DFT results

With DFT-HSE06, we obtain for a neutral vacant palladium site (VPd) (6-fold site) in Ga4Pd4Y3 (space group No. 12) (33-atom cell, from the pure elements) (remark: doubtful: it includes the strain energy of another functional's geometry) an energy of formation of 2.33 eV.
Calculations on a neutral Bi vacancy (site 1 of 2) in NaRuBi2O6 (space group R3) (30-atom cell, from the pure elements) with MS0 (remark: doubtful: it includes the strain energy of another functional's geometry) yield an energy of formation of 4.11 eV.
With HSEsol, we obtain for the (100) surface of Sn2ZnY (space group No. 129) (6.5 Å film) a work function Φ of 4.29 eV.
Calculations on the (11-20) surface of W2VCN2 (space group No. 187) (8.5 Å film) with DFT-r2SCAN yield an avg. NN distance rNN of 2.059 Å, a slab thickness between the outermost nuclei of 7.048 Å and a minimum interatomic distance of 1.925 Å.
Calculations on the (100) surface of Ga2Ni2Ba (space group No. 139) (4.2 Å film) with HSEsol yield a work function Φ of 2.56 eV.
With HISS, we obtain for the (110) surface of BeSr3N2O (space group No. 123) (7.9 Å film) an electron affinity χ of 1.45 eV.
With DFT-PBEsol, we obtain for Ag2CdSiSe2Te2 (space group Fmm2) a GH of 14.80 GPa, a Hill-averaged Young's modulus of 40.56 GPa, a νH of 0.370, a longitudinal acoustic velocity (polycrystalline average) of 3.527 km s⁻¹, a transverse acoustic velocity vT in polycrystalline form of 1.601 km s⁻¹ and a θD from elastic constants of 177.7 K.
With DFT-r2SCAN, we obtain for a manganese-on-titanium substitution (MnTi) (site 1 of 2) in InZnTi4O2 (space group No. 187) (1 in 16) a lattice parameter a of 3.019 Å, a cell parameter along the c axis of 13.80 Å, an average distance from the dopant site to its 3 nearest neighbors of 2.256 Å and a relative change in mean atomic volume of 0.323 %.
Calculations on an atomically thin sheet of BiCuSeTe with DFT-HSE06 yield an ionization potential of 5.35 eV.
Calculations on Rh3NiMo4Ti8 (space group No. 221) with MS-PBEl yield a near-Fermi-level density of states (DOS, window half-width ≈ 0.4 eV) of 0.729 states/eV per atom.
Calculations on a zirconium-on-cadmium substitution (ZrCd) in hexagonal cadmium telluride (1 in 18) with DFT (LDA) (remark: doubtful: the moment doesn't fit the electron count, so bands are partly filled on this k-mesh) yield a net magnetic moment of the simulation cell (spin only) of 1.747 μB and a largest atomic spin magnetic moment of 0.755 μB.
With PBEsol+DMFT, we obtain for NiCdRb2F6 (space group No. 225) (remark: not the ground state) a largest paramagnetic-state d-shell local moment at long times of 1.930 μB and a largest instantaneous d-shell magnetic moment of 1.947 μB.
With DFT-HSE06, we obtain for a neutral lanthanum antisite on the hafnium site (LaHf) in Hf2LaNaO6 (space group No. 44) (30-atom cell) a theoretical largest Eg near the Fermi energy of 3.554 eV, a theoretical E_gap (HOMO-LUMO) of 1.873 eV, a net magnetic moment of the simulation cell (spin only) of 1 μB and a largest atomic spin magnetic moment of 0.538 μB.
Calculations on RuNbZr3 (space group No. 160) with DFT-PBEsol yield an average volume per atom of 18.8 Å3/atom.
Calculations on a tin-on-nickel substitution (SnNi) in ilmenite nickel titanate (12.5% Sn) with r2SCAN+rVV10 (remark: not the ground state) yield a net magnetic moment of the simulation cell (spin only) of 12 μB and a largest atomic spin magnetic moment of 1.611 μB.
Calculations on a sodium-on-bismuth substitution (NaBi) in Bi2MgO6 (space group No. 136) (1 in 8) with DFT-PBEsol yield a substitution energy E_sub of 6.34 eV.
With DFT (LDA), we obtain for Ag substituting for Cd in CdIn2O4 (space group I41/amd) (1 in 4) a net magnetic moment of the simulation cell (spin only) of 0.999 μB and a largest atomic spin magnetic moment of 0.353 μB.
With PET-OMat-S (machine-learned potential), we obtain for ZnRh2Ba (space group No. 166) an average volume per atom of 24.4 Å3/atom.
With DFT-HSE06, we obtain for the (100) surface of Bi2HgSn2 (space group No. 127) (12.9 Å film) a near-Fermi-level density of states (DOS, window half-width ≈ 0.2 eV) of 0.281 states/eV per atom.
With DFT-PBEsol, we obtain for an oxygen-on-phosphorus substitution (OP) (site 2 of 6) in ordered W0.25Mo0.75P1.5As0.5 (space group No. 8) (1 in 18) a near-Fermi-level density of states (DOS, window half-width ≈ 0.4 eV) of 0.258 states/eV per atom.
With DFT-PBEsol, we obtain for the (11-20) surface of ScPbIO6 (space group P312) (5.4 Å film) an electron affinity χ of 5.04 eV.
With SevenNet-0 (machine-learned potential), we obtain for Pt5Ni7 (space group C2/m) a lowest zone-center optical phonon frequency (negative if imaginary) of 58.24 cm^-1.
Calculations on a neutral B vacancy in BSF (space group P21/m) (24-atom cell) with TASK yield a net magnetic moment of the simulation cell (spin only) of 0.998 μB and a largest atomic spin magnetic moment of 0.259 μB.
Calculations on the (110) surface of Ru2CoNi2Al5 (space group P4/mmm) (8.3 Å film) with DFT-PBEsol yield a work function Φ of 4.89 eV.
With DFT-r2SCAN, we obtain for the (10-10) surface of Sc4AgCu2Ga (space group R-3m) (6.7 Å film) a γ_surf of 1.49 J/m^2.
With DFT-PBEsol, we obtain for the (101) surface of BaLa4 (space group I4/mmm) (11.0 Å film) a near-Fermi-level density of states (DOS, window half-width ≈ 0.2 eV) of 1.629 states/eV per atom.
Calculations on a neutral Se vacancy (site 8 of 9) in Hf3Zr2SSe9 (space group P3m1) (45-atom cell) with r2SCAN+D3(BJ) yield an average outward breathing displacement of the defect's nearest neighbours of 0.377 Å and a maximum host-atom displacement of 0.396 Å.
Calculations on AuLiH2 (space group No. 166) with DFT-r2SCAN yield a conduction-band effective mass of 0.11 m_0.
Calculations on a neutral sulfur antisite on the hafnium site (SHf) in a sheet of TiHf2S6 (36-atom cell) with DFT (LDA) yield a theoretical largest Eg near the Fermi energy of 0.904 eV and a theoretical E_gap (HOMO-LUMO) of 0.904 eV.
Calculations on Si substituting for N in VNCl4 (space group P-1) (1 in 6) with r2SCAN+D3(BJ) yield a net magnetic moment of the simulation cell (spin only) of 3 μB.
With PBEsol+D3, we obtain for a neutral vacant iodine site (VI) in CaI2 (calcium iodide) (space group No. 166) (36-atom cell, I-rich) (remark: doubtful: it includes the strain energy of another functional's geometry) an energy of formation of 4.84 eV.
With DFT-PBEsol, we obtain for a neutral vacant nickel site (VNi) (site 2 of 2) in Ni2U (space group No. 194) (36-atom cell) a near-Fermi-level density of states (DOS, window half-width ≈ 0.4 eV) of 1.823 states/eV per atom, a spin polarization near EF of 22.34 %, a net magnetic moment of the simulation cell (spin only) of 14.39 μB and a largest atomic spin magnetic moment of 1.061 μB.